DFT results

formula, symmetry, case, theory, remark, result, expt.
VFeSi2, P21, "(001) surface plane, 9.1 Å slab", PET-OMat-S (machine-learned potential), -, surface energy σ 2.50 J/m2, -
Ba3Sr3GaBiO2, P-4m2, -, GGA-PBE, -, E_f -1.36 eV/atom, -
α-cristobalite SiO2, -, "(001) surface plane, 8.8 Å slab", HSE, -, calculated band gap 5.39 eV, "bulk SiO2 (hexagonal, P3121): band gap = 8.9 eV (direct)"
ordered ZnS0.5Se0.5, Cm, "(010) surface plane, 9.7 Å slab", GGA-PBEsol, -, electron affinity (EA) 3.67 eV, -
Hf6W6BiSb3, R3, -, PET-OMAD-S (machine-learned potential), -, cell volume per atom 18.5 A^3/atom, -
Al2CS, R3m, "N substituting for C, under -3.6% of biaxial strain in the (0001) plane (on the ordered crystal's own axes), 1 in 7", PBEsol+D3, doubtful: it includes the strain energy of another functional's geometry, substitution energy E_sub -2.91 eV, -
Fe, Fm-3m, "(110) surface plane, 10.8 Å slab", revPBE, doubtful, work function φ 4.29 eV, "Fe (phase not stated): work function = 4.5 eV (single crystal, (110) face, stepped surface)"
ordered AlP0.4As0.6, Cm, -, GGA-PBEsol, -, mh* (harmonic average over directions) 0.279 mₑ, -
ordered Sb2S0.5SeTe1.5, Cm, "two-dimensional crystal, number of layers: 1", PBE+D3(BJ), doubtful, IP 4.87 eV, -
GeSi2N4, Pm, "neutral vacancy on the N sublattice (site 8 of 8), 28 atoms per supercell", DFT-LDA, doubtful, cell spin magnetic moment 0.500 Bohr magnetons; maximum local spin moment 0.102 Bohr magnetons, -
ordered CdS0.5Se0.5, P4/mmm, -, PBEsol+D3(BJ), doubtful: it includes the strain energy of another functional's geometry, E_f -0.53 eV/atom, -
full-Heusler Ni2MnSb, -, -, r2SCAN+rVV10, -, electronic density of states near the Fermi level (within about 0.2 eV) 0.482 states/eV per atom; mean Fermi speed 4.982 10⁵ m/s; DOS spin polarization near EF -14.81 %; maximum local spin moment 3.843 Bohr magnetons, -
rock-salt YAs, Fm-3m, "(001) surface plane, 23.0 Å slab", SevenNet-l3i5 (machine-learned potential), -, surface energy σ 0.63 J/m2, -
MnB2, P6/mmm, -, GGA-PBE, not the ground state, total magnetic moment per atom 0.60 Bohr magnetons per atom, saturation moment per atom = 0.0633 μB (AlB2 type)
ZrNbCN, P4/mmm, "neutral vacancy on the N sublattice, 32-atom supercell, elemental reference states", GGA-PBEsol, -, E_form 3.14 eV, -
ordered ZrNCl0.5Br0.5, R3m, "two-dimensional crystal, number of layers: 1", r²SCAN, doubtful, IP 6.89 eV, -